{"formula": "β-germanium(IV) nitride", "xc": "DFT (r2SCAN)", "lowest optical phonon at the zone centre (negative if imaginary) [cm⁻¹]": 112.3}
{"formula": "CaGeTe2", "sg": "P4/mmm", "xc": "DFT (LDA)", "lowest optical phonon at the zone centre (negative if imaginary) [cm⁻¹]": -94.16}
{"formula": "CaIn4La", "sg": "Imm2", "xc": "DFT (r2SCAN)", "lowest optical phonon at the zone centre (negative if imaginary) [cm⁻¹]": 34.11}
{"formula": "MgAg2SnS4", "sg": "P-42m", "xc": "PET-OMAD-S (machine-learned potential)", "lowest optical phonon at the zone centre (negative if imaginary) [cm⁻¹]": 34.63, "mean lattice thermal conductivity at 300 K [W/(m K)]": 1.596, "lattice thermal conductivity across the c axis at 300 K [W/(m K)]": 1.680, "lattice thermal conductivity along the c axis at 300 K [W/(m K)]": 1.428, "mean lattice thermal conductivity at 300 K with a single isotope of each element [W/(m K)]": 1.605}
{"formula": "Cd3Mg2Se5", "sg": "R3m", "xc": "DFT-PBEsol", "lowest optical phonon at the zone centre (negative if imaginary) [cm⁻¹]": 25.23}
{"formula": "cadmium metasilicate (CdSiO3)", "sg": "Ibam", "case": "at the lattice parameters of ZnSiO3", "measured": "unstrained CdSiO3 (orthorhombic): refractive index 1.739 (at 589 nm)", "xc": "DFT (r2SCAN)", "lowest optical phonon at the zone centre (negative if imaginary) [cm⁻¹]": -54.55, "mean electronic relative permittivity": 2.959, "long-wavelength refractive index (mean over directions)": 1.720}
{"formula": "Ca2CdSi", "sg": "Fm-3m", "xc": "DFT-PBEsol", "lowest optical phonon at the zone centre (negative if imaginary) [cm⁻¹]": 108.7, "electron-phonon coupling constant λ": 0.289, "electrons' mean free path at 300 K [nm]": 12.84}
{"formula": "Cd2Pb3S2Te3", "sg": "R3m", "case": "on the lattice of Cd2Hg3S2Te3", "xc": "PET-OMAD-S+D3(BJ) (machine-learned potential)", "lowest optical phonon at the zone centre (negative if imaginary) [cm⁻¹]": -30.90}
{"formula": "Al3Ga2P3Sb2", "sg": "Imm2", "xc": "DFT (r2SCAN)", "lowest optical phonon at the zone centre (negative if imaginary) [cm⁻¹]": 64.26, "mean lattice thermal conductivity at 300 K [W/(m K)]": 23.82, "mean lattice thermal conductivity at 300 K with a single isotope of each element [W/(m K)]": 24.26}
{"formula": "CsH5K4", "sg": "C2/m", "case": "-1% biaxial strain parallel to (001)", "xc": "DFT (r2SCAN)", "lowest optical phonon at the zone centre (negative if imaginary) [cm⁻¹]": 45.80, "mean electronic relative permittivity": 2.681, "long-wavelength refractive index (mean over directions)": 1.637}
{"formula": "Ni4SnZr", "sg": "F-43m", "xc": "DFT-PBEsol", "lowest optical phonon at the zone centre (negative if imaginary) [cm⁻¹]": 43.57}
{"formula": "CdLu3N", "sg": "Pm-3m", "xc": "hybrid DFT (HSE06)", "lowest optical phonon at the zone centre (negative if imaginary) [cm⁻¹]": 85.55}
{"formula": "RbLi2As", "sg": "R-3m", "xc": "DFT (LDA)", "lowest optical phonon at the zone centre (negative if imaginary) [cm⁻¹]": 47.81}
{"formula": "In2NbRh4Ta3", "sg": "Amm2", "case": "+1.6% biaxial strain parallel to (010)", "xc": "DFT-PBEsol", "lowest optical phonon at the zone centre (negative if imaginary) [cm⁻¹]": 73.46}
{"formula": "Cl2H4MgO2", "sg": "C2/m", "xc": "DFT (r2SCAN)", "lowest optical phonon at the zone centre (negative if imaginary) [cm⁻¹]": 39.91, "mean electronic relative permittivity": 2.470, "long-wavelength refractive index (mean over directions)": 1.572}
{"formula": "magnesium hafnate (MgHfO3)", "sg": "R-3", "xc": "PET-OMat-S (machine-learned potential)", "lowest optical phonon at the zone centre (negative if imaginary) [cm⁻¹]": 121.3, "mean lattice thermal conductivity at 300 K [W/(m K)]": 7.251, "lattice thermal conductivity across the c axis at 300 K [W/(m K)]": 7.140, "lattice thermal conductivity along the c axis at 300 K [W/(m K)]": 7.473, "mean lattice thermal conductivity at 300 K with a single isotope of each element [W/(m K)]": 7.296}